Computed values

According to rev-vdW-DF2, Si-terminated PtSi(011) slab (axes b < a < c) carrying adsorbed PtI2 has a d_min(Pt–Si), adsorbate Pt to surface Si of 2.29 angstrom, a shortest Pt-Pt bond length at the adsorbate/surface interface of 2.77 angstrom, a d_min(I–Si), adsorbate I to surface Si of 2.58 angstrom and a longest platinum-iodine bond length in the adsorbate of 2.80 angstrom.